DFT results

We ran PBEsol on Sc<sub>4</sub>Ag<sub>4</sub>Te<sub>7</sub>Se [No. 160] and found that its calculated density is 6.475 g/cm³, its mean nearest-neighbor separation is 2.832 Å, its lattice parameter a is 8.125 Å, its cell parameter along the c axis is 21.31 Å and its mean distance between the silver site and the 6 closest atoms is 3.011 Å. When ReMo<sub>3</sub>O<sub>12</sub> [No. 229] is calculated with PBEsol, the calculated density is 5.106 g/cm³, the mean nearest-neighbor separation is 1.883 Å, the lattice parameter a is 7.567 Å and the mean distance between the molybdenum site and the 6 closest atoms is 1.898 Å. When TaVGe [No. 139] is calculated with r2SCAN, the calculated density is 11.07 g/cm³, the mean nearest-neighbor separation is 2.589 Å, the lattice parameter a is 3.612 Å, the cell parameter along the c axis is 14.00 Å and the mean distance between the tantalum site and the 5 closest atoms is 2.647 Å. We ran r2SCAN on KS [No. 194] (initial structure: wurtzite) and found that its calculated density is 1.443 g/cm³, its mean nearest-neighbor separation is 3.147 Å, its lattice parameter a is 5.482 Å, its cell parameter along the c axis is 6.294 Å and its minimum distance from K to any other atom is 3.147 Å. Measurements on KS (P-62m) find a density of 1.95 g/cm³. When Pb<sub>3</sub>Si<sub>3</sub>N<sub>8</sub> [No. 174] is calculated with r2SCAN, the calculated density is 7.028 g/cm³, the mean nearest-neighbor separation is 1.849 Å, the lattice parameter a is 8.364 Å, the cell parameter along the c axis is 3.190 Å and the mean distance between the lead site and the 4 closest atoms is 2.137 Å. When ZrIr<sub>7</sub> [No. 225] (-2% axial strain in the [110] direction) is calculated with r2SCAN, the calculated density is 20.27 g/cm³, the mean nearest-neighbor separation is 2.705 Å, the d<sub>min</sub>(Zr–first shell) is 2.705 Å, the longest center-to-vertex distance in the Zr coordination polyhedron is 2.765 Å and the mean ε<sub>trans</sub> is 0.480 %. We ran r2SCAN+rVV10 on ZrTiWTe<sub>6</sub> [No. 163] and found that its calculated density is 7.253 g/cm³, its mean nearest-neighbor separation is 2.778 Å, its lattice parameter a is 6.511 Å and its cell parameter along the c axis is 13.58 Å. We ran HSE06 on PbHfS<sub>3</sub> [No. 221] and found that its calculated density is 6.681 g/cm³, its mean nearest-neighbor separation is 2.669 Å, its lattice parameter a is 4.929 Å and its mean distance between the sulfur site and the 2 closest atoms is 2.465 Å. When PbHfS3 (orthorhombic, Pnma) is measured, the density is 6.84 g/cm³ (X-ray density). We ran r2SCAN on Mg<sub>4</sub>As<sub>2</sub>N [No. 139] and found that its calculated density is 3.698 g/cm³, its mean nearest-neighbor separation is 2.267 Å, its lattice parameter a is 4.139 Å, its cell parameter along the c axis is 13.68 Å and its mean distance between the arsenic site and the 9 closest atoms is 2.880 Å. When InTe<sub>2</sub> [No. 194] is calculated with rVV10, the calculated density is 6.338 g/cm³, the mean nearest-neighbor separation is 3.076 Å, the lattice parameter a is 4.232 Å, the cell parameter along the c axis is 12.50 Å and the minimum distance from In to any other atom is 3.076 Å. When Hf<sub>3</sub>Co<sub>2</sub>V<sub>2</sub>Si<sub>5</sub> [No. 25] is calculated with r2SCAN, the calculated density is 7.521 g/cm³, the mean nearest-neighbor separation is 2.382 Å, the lattice parameter a is 4.052 Å, the cell parameter along the b axis is 8.036 Å, the cell parameter along the c axis is 6.074 Å and the mean distance between the vanadium site and the 8 closest atoms is 2.658 Å. When PdNi<sub>2</sub>Si<sub>6</sub> [No. 139] is calculated with r2SCAN, the calculated density is 5.173 g/cm³, the mean nearest-neighbor separation is 2.359 Å, the lattice parameter a is 3.820 Å, the cell parameter along the c axis is 17.26 Å and the mean distance between the palladium site and the 8 closest atoms is 2.495 Å.